Calculations on CNTa2 (P-6m2, No. 187) (ε = +2.4% along [0001], all other strain components zero) with SCAN yield a density of states within about 0.2 eV of the Fermi level of 0.495 states/eV per atom, a mean Fermi velocity of 4.038 10⁵ m/s, an energy relative to the unstrained cell of 15.70 meV/atom and a uniaxial stress, positive in tension of 18.77 GPa.

Calculations on ordered NiGe0.5Si0.5 (Pmc21, No. 26) (+1% [001] uniaxial strain) with PBE yield a density of states within about 0.2 eV of the Fermi level of 0.306 states/eV per atom and a uniaxial stress, positive in tension of 1.728 GPa.

Calculations on Sr2NbWO6 (strontium niobium tungsten oxide) (P4/m, No. 83) (at a pressure of 8 GPa) with r²SCAN+rVV10 yield a density of states within about 0.2 eV of the Fermi level of 0.233 states/eV per atom.

With PBE, we obtain for BaHgPb intermetallic (C2/m, No. 12) (+4.5% (001) biaxial strain) (remark: doubtful) a density of states within about 0.2 eV of the Fermi level of 0.298 states/eV per atom.

Calculations on CN2Ta2V (Pm, No. 6) with rSCAN yield a density of states within about 0.2 eV of the Fermi level of 0.266 states/eV per atom.

With r2SCAN, we obtain for ordered Hf0.75Ti0.25N (Pm-3m, No. 221) (+3% (001) biaxial strain, out-of-plane dimension fixed) a density of states within about 0.2 eV of the Fermi level of 0.405 states/eV per atom, an energy relative to the unstrained cell of 39.10 meV/atom and a mean in-plane stress, positive in tension of 17.82 GPa.

With revTPSS, we obtain for Na2ScBiSb (P4/nmm) a density of states within about 0.2 eV of the Fermi level of 0.784 states/eV per atom.

With revPBE, we obtain for B1 CSi (+2.4% [111] uniaxial strain) a density of states within about 0.2 eV of the Fermi level of 0.156 states/eV per atom and a mean Fermi velocity of 5.381 10⁵ m/s.

Calculations on RuMo2Si6 (P-3m1) with PBEsol+SOC yield a density of states within about 0.2 eV of the Fermi level of 0.551 states/eV per atom.

With GFN1-xTB (tight binding), we obtain for S3SeTiW (P3m1, No. 156) a density of states within about 0.2 eV of the Fermi level of 0.441 states/eV per atom.

Calculations on CuIn4 intermetallic (I4/mmm, No. 139) (+3% [001] uniaxial strain) with PBE yield a density of states within about 0.2 eV of the Fermi level of 0.422 states/eV per atom and a uniaxial stress, positive in tension of 0.512 GPa.

Calculations on NaHg2 (Fd-3m) (at 2.5 GPa) with optB88-vdW (remark: doubtful) yield a density of states within about 0.2 eV of the Fermi level of 0.317 states/eV per atom.

Calculations on ordered PdNiGe0.5Si1.5 (Pm, No. 6) (-1.5% (001) biaxial strain, out-of-plane dimension fixed) with LAK yield a density of states within about 0.2 eV of the Fermi level of 0.312 states/eV per atom.

With PBE, we obtain for Na5NiO2S (P4/mmm, No. 123) (+2% (100) biaxial strain, out-of-plane dimension fixed) a density of states within about 0.2 eV of the Fermi level of 0.613 states/eV per atom, a spin polarisation near the Fermi level of -100 % and a largest spin moment on one atom of 0.764 μB.

With r2SCAN, we obtain for ordered Zr0.25Hf0.75Si (Pm, No. 6) a density of states within about 0.2 eV of the Fermi level of 0.213 states/eV per atom.

With PBE+D3(BJ), we obtain for NaAlTe2 (sodium aluminum telluride) (Amm2, No. 38) a density of states within about 0.2 eV of the Fermi level of 0.394 states/eV per atom and a mean Fermi velocity of 6.333 10⁵ m/s.

With r2SCAN, we obtain for Ge2Ni3Pt3Si (Pm, No. 6) (-4.5% (001) biaxial strain) a density of states within about 0.2 eV of the Fermi level of 0.241 states/eV per atom.

With LDA, we obtain for NbMnB (niobium manganese boride) (P-62m, No. 189) (remark: doubtful) a density of states within about 0.2 eV of the Fermi level of 0.396 states/eV per atom.

With PBEsol, we obtain for HfMoNi (Imma) (-1% biaxial strain in the (001) plane) a density of states within about 0.2 eV of the Fermi level of 1.030 states/eV per atom, an energy relative to the unstrained cell of 2.686 meV/atom and a mean in-plane stress, positive in tension of -2.958 GPa.

With PBEsol, we obtain for alpha-NbPd3 (+1.6% (100) biaxial strain) a density of states within about 0.2 eV of the Fermi level of 0.481 states/eV per atom and a mean Fermi velocity of 4.495 10⁵ m/s.

Calculations on Ge3PdPt3Si (Pm, No. 6) with PBE yield a density of states within about 0.2 eV of the Fermi level of 0.244 states/eV per atom.

Calculations on In2NAs (P3m1) (+1% biaxial strain in the (0001) plane, other dimensions held) with PBE+D3 yield a density of states within about 0.2 eV of the Fermi level of 0.204 states/eV per atom, an energy relative to the unstrained cell of 2.093 meV/atom and a mean in-plane stress, positive in tension of 1.441 GPa.

With r2SCAN, we obtain for ClO2W (P4/mmm, No. 123) (+1.6% (001) biaxial strain, out-of-plane dimension fixed) a density of states within about 0.2 eV of the Fermi level of 0.325 states/eV per atom and a mean Fermi velocity of 6.434 10⁵ m/s.

With PBE, we obtain for MnCoPd3Ni3 (P-4m2) (+1% biaxial strain in the (001) plane) a density of states within about 0.2 eV of the Fermi level of 0.994 states/eV per atom, a spin polarisation near the Fermi level of -68.03 % and a largest spin moment on one atom of 3.509 μB.